formula & space group & system & functional & remark & result \\
\hline
Mg2P2Se6 & R-3 & Vac_Mg & r²SCAN+rVV10 with HSE06 band edges & further charges may be stable & transition level above valence band (+1/0) 0.28 eV; transition level below conduction band (+1/0) 2.73 eV \\
HfO2 & - & Mn migration by the interstitial mechanism, polar orthorhombic, charge +3, unpaired electrons: 4 & HSE06 & r2SCAN's barrier changed by +0.44 eV from the smaller supercell to the larger, so it may not be converged in the cell's size; r2SCAN's value in the smaller cell, where this and the later corrections are taken, differs from the larger cell's by 0.45 eV; this method missed its lab check & migration barrier (along [0 0 1]) 2.33 eV \\
stannite Ag2CdSnS4(001) surface & - & terminated by half a plane of Ag over 2 S & r²SCAN+rVV10 & - & tensile surface stress averaged over directions 0.1 N/m \\
zircon-type HfSiO4 & I41/amd & nickel interstitial migration, q=0 & HSE06 & - & migration barrier (along [0 0 1]) 0.15 eV \\
Zn(BF4)2(100) surface & C2/c & terminated by F over F and BF & r²SCAN+rVV10 & - & tensile surface stress averaged over directions 0.1 N/m \\
Bi4Ge3O12 & I-43d & Sn on Bi's site, in the growth that favours it most & r²SCAN with HSE06 band edges & - & formation energy with Fermi level in mid gap 1.47 eV \\
potassium yttrium fluoride KY3F10 & Fm-3m & O_F, 32f site at (0.39, 0.39, 0.39) & r²SCAN with HSE06 band edges & - & unpaired electrons (charge +3) 0.00; unpaired electrons (charge +2) 1; unpaired electrons (charge 0) 1; unpaired electrons (charge -1) 0.00 \\
wurtzite GaN & - & Fe_Ga–Li_i & HSE06 & - & net spin moment (charge +1) 5 μB; net spin moment (charge 0) 4 μB \\
TiGeO4 & Cmmm & N_O, Wyck. 4h, x/a = 0.2, y/b = 0, z/c = 0.5, allowed chemical potentials that minimize the defect's E_f & r²SCAN with HSE06 band edges & - & formation energy with Fermi level at valence band top (charge +1) 2.77 eV; formation energy with Fermi level at valence band top (charge 0) 3.09 eV; formation energy with Fermi level at valence band top (charge -1) 4.49 eV \\
W2MoSe6 & P-6m2 & W on Mo's site, in the growth that favours it most & r²SCAN+rVV10 with HSE06 band edges & - & formation energy with Fermi level at valence band top (charge 0) 0.01 eV \\
FeB2 & Pnma & (110) surface, ending in B over FeB & r²SCAN & - & tensile surface stress averaged over directions 2.1 N/m \\
calcium aluminum tin oxide Ca2Al2Sn2O9 & Pbcn & Vac_Sn & r²SCAN with HSE06 band edges & further charges may be stable & emission width at 300 K (electron capture at charge +1) 0.72 eV \\